First-principles data

In2AgIr2La5 [P4/mbm, No. 127] was studied in r²SCAN, where its resistivity × MFP, worst axis equals 59.9 ×10⁻¹⁶ Ω m².
Ga3In8Sr3 [Immm, No. 71] was studied in r²SCAN, where its resistivity × MFP, worst axis equals 23.3 ×10⁻¹⁶ Ω m².
RhRu2LaB2 [Cmmm, No. 65] was studied in r²SCAN, where its resistivity × MFP, worst axis equals 17.4 ×10⁻¹⁶ Ω m².
Within r²SCAN, Rh4YLaGe4 [P4/mmm, No. 123] is found to have a resistivity × MFP, worst axis of 20.6 ×10⁻¹⁶ Ω m².